Q: What does PBE0-D3(BJ)//ωB97X-D3(BJ) give for the gas-phase dissociation InF3(SMe2) → InF2(SMe2) + F (remark: not checked against measurements)?
A: The bond dissociation energy at 0 K is 4.55 eV.

Q: What does PBE0-D3(BJ)//ωB97X-D3(BJ) give for the reaction YO(OH)(g) → YO(g) + OH(g) (remark: not checked against measurements)?
A: The bond dissociation energy at 0 K is 4.46 eV.

Q: What does ωB97M-V//ωB97X-D3(BJ) give for the gas-phase dissociation Pt(MeCp) → Pt + MeCp (remark: not checked against measurements; a ground state's spin is unsure)?
A: The bond dissociation energy at 0 K is 2.34 eV.

Q: What does PBE0-D3(BJ)//ωB97X-D3(BJ) give for the gas-phase dissociation GeMe3(O2CH) → GeMe3 + O2CH (remark: not checked against measurements)?
A: The bond dissociation energy at 0 K is 4.37 eV.

Task: estimate the B2GP-PLYP-D3(BJ)//ωB97X-D3(BJ) result for S atom loss from gaseous MoSCl to form MoCl (remark: not checked against measurements).
Answer: bond dissociation energy at 0 K 4.49 eV

Q: What does ωB97M-V//ωB97X-D3(BJ) give for N atom loss from gaseous FCN to form CF (parent molecule: cyanogen fluoride) (remark: not checked against measurements)?
A: The bond dissociation energy at 0 K is 7.24 eV.

Task: estimate the B2GP-PLYP-D3(BJ)//ωB97X-D3(BJ) result for I atom loss from gaseous ReI3 to form ReI2 (remark: not checked against measurements).
Answer: bond dissociation energy at 0 K 2.37 eV

Q: What does CCSD(T)//ωB97X-D3(BJ) give for the reaction VO(NH2)2(g) → VO(NH2)(g) + NH2(g) (remark: not checked against measurements; some of this molecule's thresholds have a large triples correction)?
A: The bond dissociation energy at 0 K is 4.36 eV.

Q: What does r²SCAN-D4//ωB97X-D3(BJ) give for the gas-phase dissociation BHMe2 → BMe2 + H (remark: not checked against measurements)?
A: The bond dissociation energy at 0 K is 4.19 eV.

Q: What does PBE0-D3(BJ)//ωB97X-D3(BJ) give for the gas-phase dissociation AlCl2(StBu) → AlCl2 + StBu (remark: not checked against measurements)?
A: The bond dissociation energy at 0 K is 3.73 eV.

Q: What does B2GP-PLYP-D3(BJ)//ωB97X-D3(BJ) give for Cl atom loss from gaseous AlCl3(CO) to form AlCl2(CO) (remark: not checked against measurements)?
A: The bond dissociation energy at 0 K is 5.04 eV.

Task: estimate the PBE0-D3(BJ)//ωB97X-D3(BJ) result for the gas-phase dissociation AlMe3(PMe3) → AlMe3 + PMe3 (remark: not checked against measurements).
Answer: bond dissociation energy at 0 K 1.01 eV